Computed values

MACE-MPA-0 (machine-learned potential) predicts that cubic Al2CoRu [Fm-3m, #225] (remark: without LO-TO splitting) has a highest zone-center phonon frequency of 335 cm-1.